With r²SCAN, we obtain for K4H4TeS3 [P1] (remark: without LO-TO splitting) a highest-frequency Γ mode without LO–TO splitting of 4267 1/cm.